compound & symmetry & method & result \\
\hline
C14H13F3O5 & #2 & r2SCAN+rVV10 shifted to the HSE06 gap & refractive index at 36° from [001] at a wavelength of 589 nm 1.57; 589 nm refractive index along an indicatrix axis inclined at 33° to a 1.72; RI at 589 nm (vibration direction 9° from b) 1.75 \\
ordered In1.75Ga0.25Bi & #12 & r2SCAN+rVV10 & electronic density of states N(EF) with SO coupling 0.45 per eV per atom \\
CuYCs2Br6 & #225 & r2SCAN+rVV10 & calculated band-gap energy 2.67 eV \\
Li6GeO4Br2 & #216 & HSE & calculated Eg (direct) 5.79 eV; bandgap calculated with spin–orbit coupling (SOC) 5.66 eV; calculated lowest direct energy gap with spin–orbit effects 5.66 eV \\
Rh9NiFe2 & #123 & r²SCAN & mean Bader basin volume V_Bader of Fe 9.8 Å^3; mean Bader basin volume V_Bader of Ni 10.3 Å^3; mean Bader basin volume V_Bader of Rh 14.5 Å^3 \\
CoMoP & #11 & r²SCAN & volume per atom 12.0 Å³/atom \\
Zn3Au2Pu & #191 & r²SCAN & interband contribution to ε2 at 3 eV 8.4; interband contribution to ε2 at 5 eV 7.8 \\
PtCo2Y3 & #123 & r²SCAN & net magnetization 0.19 μB per atom \\
FeMoVNb & #216 & r²SCAN & interband contribution to ε2 at 0.5 eV 57; interband contribution to ε2 at 0.75 eV 66; interband contribution to ε2 at 1 eV 58; interband contribution to ε2 at 1.25 eV 46; interband contribution to ε2 at 1.5 eV 38; interband contribution to ε2 at 2 eV 30 \\
In6YSr5 & #71 & r²SCAN & mean Bader basin volume V_Bader of Sr 21.9 Å^3; mean Bader basin volume V_Bader of Y 19.4 Å^3; mean Bader basin volume V_Bader of In 42.6 Å^3 \\
Ga2InRh2 & #127 & r²SCAN & orbital-resolved DOS at EF for Rh 4d (eV⁻¹ per Rh atom) 0.33; orbital-resolved DOS at EF for In 5s (eV⁻¹ per In atom) 0.064; orbital-resolved DOS at EF for In 5p (eV⁻¹ per In atom) 0.19; orbital-resolved DOS at EF for Ga 4s (eV⁻¹ per Ga atom) 0.029; orbital-resolved DOS at EF for Ga 4p (eV⁻¹ per Ga atom) 0.13 \\
Co2Fe7 & #164 & r²SCAN & principal component of the electric field gradient at the cobalt site -0.06 ×10²¹ V/m²; EFG asymmetry parameter η at the Co site 0.00; magnitude of CQ(Co) 0.583 MHz; highest Co NQR frequency 0.125 MHz \\
Pt3PdTh4 & #25 & r²SCAN & intraband plasma frequency 4.50 eV; Fermi-surface rms average of vF 5.63 ×10⁵ m/s; product of resistivity and mean free path 14.5 ×10⁻¹⁶ Ω m²; minimum plasma frequency 3.82 eV; maximum plasma frequency 4.90 eV; ρ × λ (best axis) 12.5 ×10⁻¹⁶ Ω m² \\
Cu9Pd2Rh & #123 & r²SCAN & volume per atom 12.3 Å³/atom \\
AlZnMn4C2 & #187 & r²SCAN & σ_abs/V for a small spherical nanoparticle in water at λ = 400–700 nm 14 μm²/μm³; σ_abs/V for a small spherical nanoparticle in water at λ = 700–1350 nm 5.3 μm²/μm³ \\
Bi2NdK3Se6 & #12 & r2SCAN+rVV10 shifted to the HSE06 gap & n(0) 2.71; high-frequency relative permittivity 7.36; n at 589 nm 3.04; long-wavelength birefringence 0.248; optical birefringence at 589 nm 0.390; direct-transition absorption onset at α = 1 × 10⁴ cm⁻¹ 2.98 eV \\
SnK4Br6 & #167 & r2SCAN+rVV10 shifted to the HSE06 gap & n(0) 1.85; high-frequency relative permittivity 3.43; n at 589 nm 1.92; long-wavelength birefringence 0.004; optical birefringence at 589 nm 0.005; Abbe no. 16 \\
NpZn2HgO6 & #2 & r²SCAN & net magnetization 0.00 μB per atom \\
ZnMg11Ca & #12 & r²SCAN & mean Bader basin volume V_Bader of Ca 17.6 Å^3; mean Bader basin volume V_Bader of Mg 16.8 Å^3; mean Bader basin volume V_Bader of Zn 61.3 Å^3 \\
FeSc6As2 & #189 & r²SCAN & intraband plasma frequency 1.85 eV; Fermi-surface rms average of vF 1.88 ×10⁵ m/s; product of resistivity and mean free path 28.7 ×10⁻¹⁶ Ω m²; minimum plasma frequency 1.72 eV; maximum plasma frequency 2.10 eV; ρ × λ (best axis) 23.6 ×10⁻¹⁶ Ω m² \\
Cr6SrGe6 & #38 & r²SCAN & volume dependence of the magnetic moment, ∂ln m/∂ln V 1.09; B 77.7 GPa \\
NaCeTiO4 & P4/nmm & r2SCAN+U & spin splitting between the valence band edges 2.91 eV; absolute difference between majority- and minority-spin CBM energies 0.02 eV \\
Rh12IrPt3 & P4/mmm & r²SCAN & ε1 at 633 nm -35; dielectric loss factor ε″ at 633 nm wavelength 31 \\
Cs2Ni3S4 & Fmmm & r²SCAN & electron effective mass along the a axis 0.81 m_0; me* along b 1.8 m_0; electron effective mass me* along the c direction 3.5 m_0 \\